| Compound | Symmetry | Case | Theory | Workfunction [eV] |
|---|---|---|---|---|
| (110)-oriented CuY2La surface | P4/mmm, #123 | 9.9 Å thick | DFT (PBEsol) | 3.12 |